| crystal | space group | method | remark | formation energy per atom [eV per atom] |
|---|---|---|---|---|
| Nb₂HfN₃ | P3̄m1, No. 164 | DFT-PBEsol | - | -1.48 |
| AlY₃O₆ | R3, No. 146 | DFT-r2SCAN | doubtful: it includes the strain energy of another functional's geometry | -3.68 |